We ran GGA-PBEsol on Ba1 Na2 O4 Sn1 [I-42m] and found that its E_form is -1.92 eV atom⁻¹.

When B1 Ga3 In2 P6 [Pmm2] is calculated with GGA-PBEsol, the E_form is -0.18 eV atom⁻¹.

When Au6 Nb2 Ta1 [R-3m] is calculated with BEEF-vdW, the E_form is -0.02 eV atom⁻¹.

We ran optB88-vdW on As2 Be1 Cs2 K2 [R-3m] (remark: doubtful: it includes the strain energy of another functional's geometry) and found that its E_form is -0.52 eV atom⁻¹.

We ran SevenNet-l3i5 (machine-learned potential) on Hg1 K2 O4 Pb1 [P2/m] and found that its E_form is -1.01 eV atom⁻¹.

When Al1 Fe4 Pb2 V1 [R-3m] is calculated with PET-OMat-S (machine-learned potential), the E_form is 0.37 eV atom⁻¹.

When C3 Hf1 Nb1 Ta1 [P-3m1] is calculated with r2SCAN+rVV10, the E_form is -0.89 eV atom⁻¹.

When MgHgZn2Se4 [I-42m] is calculated with GGA-PBEsol, the E_form is -0.67 eV atom⁻¹.

We ran DFT-LDA on MgPbPAs [I212121] and found that its E_form is -0.14 eV atom⁻¹.

We ran SCAN+rVV10 on Au1 Hf1 In1 Zn1 [F-43m] and found that its E_form is -0.29 eV atom⁻¹.

When Ca2 Cl2 Si1 Sr1 [Immm] is calculated with DFT-LDA, the E_form is -1.55 eV atom⁻¹.

When Ta4W [R-3m] is calculated with RPA@r2SCAN, the E_form is -0.03 eV atom⁻¹.

When Pt1 Sc1 Sn1 [P6₃mc] is calculated with PET-MAD-S 1.6 (machine-learned potential), the E_form is -1.05 eV atom⁻¹.

We ran r2SCAN meta-GGA on Mo1 Pt1 [P2₁/m] and found that its E_form is -0.19 eV atom⁻¹.

We ran MACE-MPA-0+D3(BJ) (machine-learned potential) on P2 Se3 [P-3m1] and found that its E_form is 0.05 eV atom⁻¹.

When CuGaTe2 (I-42d) is measured, the formation enthalpy is -168.2 kJ/mol. When CuGaTe2 [P-4m2] is calculated with HSE06 hybrid DFT, the E_form is -0.42 eV atom⁻¹.

We ran r2SCAN meta-GGA on As1 Au1 Ca1 [P-6m2] (remark: doubtful: it includes the strain energy of another functional's geometry) and found that its E_form is -0.94 eV atom⁻¹.

We ran HSE06 hybrid DFT on KRbO [P4/nmm] and found that its E_form is -0.81 eV atom⁻¹.

We ran r2SCAN meta-GGA on Bi4 La4 Ni3 Pt1 [P-43m] and found that its E_form is -0.85 eV atom⁻¹.

We ran HSE06 hybrid DFT on Cr1 Cu1 Se4 [P2/m] and found that its E_form is -0.38 eV atom⁻¹.

We ran DFT-LDA on In2 N4 Sc1 Y1 [R-3m] (remark: doubtful: it includes the strain energy of another functional's geometry) and found that its E_form is -1.09 eV atom⁻¹.

When Ag1 Au2 Cu1 [P4/mmm] is calculated with r2SCAN meta-GGA, the E_form is -0.07 eV atom⁻¹.

When Y2ScCu3 [P4/mmm] is calculated with r2SCAN meta-GGA, the E_form is -0.25 eV atom⁻¹.

We ran GGA-PBEsol on Cd1 Hg4 S2 Se3 [R3m] and found that its E_form is -0.28 eV atom⁻¹.

We ran r2SCAN meta-GGA on O1 Zr3 [R-3c] and found that its E_form is -1.53 eV atom⁻¹.

We ran r2SCAN+rVV10 on Ge2 Pb3 Se2 Te3 [Imm2] and found that its E_form is -0.33 eV atom⁻¹.

We ran SOGGA on Ag1 Rh1 S2 [P3m1] and found that its E_form is -0.31 eV atom⁻¹.

We ran PET-OMat-S (machine-learned potential) on Al1 Ti2 W1 [P4/mmm] and found that its E_form is -0.28 eV atom⁻¹.

When Ba1 Ga2 Si1 Zn1 [I-4m2] is calculated with optB88-vdW (remark: doubtful: it includes the strain energy of another functional's geometry), the E_form is -0.32 eV atom⁻¹.

When C2 Cd1 Ni1 O6 [R-3] is calculated with r2SCAN+rVV10, the E_form is -1.51 eV atom⁻¹.

When Li2 Pd3 Zn1 [P4/mmm] is calculated with r2SCAN meta-GGA, the E_form is -0.50 eV atom⁻¹.

We ran HSE06 hybrid DFT on Cd1 S6 Se2 Zn7 [P3m1] (remark: doubtful: it includes the strain energy of another functional's geometry) and found that its E_form is -0.91 eV atom⁻¹.